Simulation summary

HSE06 hybrid DFT predicts that a neutral Ir vacancy in IrCa4 (space group No. 221) (Ca-rich limit, 40-atom supercell) (remark: doubtful: it includes the strain energy of another functional's geometry) has a defect formation enthalpy ΔH_f of -0.49 eV.
MACE-MPA-0 (machine-learned potential) gives a neutral Ti vacancy in Zn3Pd2Ti (space group No. 99) (pure-element reservoirs, 24-atom supercell) a defect formation enthalpy ΔH_f of 1.22 eV.
r2SCAN+rVV10 predicts that the neutral Ar interstitial in FeOsBaO6 (space group No. 149) (pure-element reservoirs, 27-atom supercell) (remark: doubtful: it includes the strain energy of another functional's geometry) has a defect formation enthalpy ΔH_f of 1.70 eV.
r2SCAN meta-GGA gives neutral Hf on the Al site in AlHf3N2 (space group No. 194) (pure-element reservoirs, 48-atom supercell) a defect formation enthalpy ΔH_f of 0.54 eV.
HSE06 hybrid DFT predicts that neutral vanadium on the Ir site in IrV2C (space group No. 194) (pure-element reservoirs, 32-atom supercell) (remark: doubtful: it includes the strain energy of another functional's geometry) has a defect formation enthalpy ΔH_f of 0.55 eV.
HSE06 hybrid DFT predicts that a neutral Se vacancy (site 3 of 3) in ordered PbS0.625Se0.375 (space group No. 6) (pure-element reservoirs, 32-atom supercell) (remark: doubtful: it includes the strain energy of another functional's geometry) has a defect formation enthalpy ΔH_f of 2.35 eV.
HSE06 hybrid DFT predicts that a neutral Zr vacancy (site 4 of 5) in Zr12HfMg3 (space group No. 123) (pure-element reservoirs, 32-atom supercell) (remark: doubtful: it includes the strain energy of another functional's geometry) has a defect formation enthalpy ΔH_f of 2.53 eV.
SevenNet-0 (machine-learned potential) predicts that the neutral Cu interstitial in ordered InP0.375As0.5Sb0.125 (space group No. 160) (pure-element reservoirs, 48-atom supercell) has a defect formation enthalpy ΔH_f of 0.73 eV.
r2SCAN+SOC predicts that a neutral Al-on-Pt antisite in MgZr3Pt2PdAl2 (space group Cm) (27-atom cell, from the pure elements) (remark: doubtful: it includes the strain energy of another functional's geometry) has a defect formation enthalpy ΔH_f of 1.81 eV.
vdW-DF2 gives a neutral Se interstitial in K2SnZrSe4 (space group P2/m) (32-atom cell, from the pure elements) (remark: doubtful: it includes the strain energy of another functional's geometry) a defect formation enthalpy ΔH_f of 1.88 eV.
DFT-LDA predicts that neutral interstitial Si in ordered Ge0.875Si0.125 (space group No. 115) (Si-rich limit, 32-atom supercell) (remark: doubtful: it includes the strain energy of another functional's geometry) has a defect formation enthalpy ΔH_f of 3.53 eV.
r2SCAN meta-GGA gives a neutral Tl vacancy (site 2 of 2) in SnTl2SrCl6 (space group No. 146) (pure-element reservoirs, 30-atom supercell) a defect formation enthalpy ΔH_f of 2.02 eV.
DFT (PBEsol) predicts that a neutral O vacancy (site 2 of 5) in UBaSi2O8 (space group No. 63) (pure-element reservoirs, 24-atom supercell) has a defect formation enthalpy ΔH_f of 4.46 eV.
r2SCAN meta-GGA gives a neutral Ta vacancy (site 1 of 2) in Nb3Ta2HfC6 (space group No. 156) (pure-element reservoirs, 48-atom supercell) a defect formation enthalpy ΔH_f of 5.53 eV.
AM05 gives a neutral Ga vacancy (site 1 of 4) in Ga2InAsSb2 (space group No. 6) (pure-element reservoirs, 24-atom supercell) (remark: doubtful: it includes the strain energy of another functional's geometry) a defect formation enthalpy ΔH_f of 1.84 eV.
r2SCAN+rVV10 predicts that a neutral S vacancy (site 1 of 3) in W3NbS6Se2 (space group No. 187) (pure-element reservoirs, 36-atom supercell) has a defect formation enthalpy ΔH_f of 3.79 eV.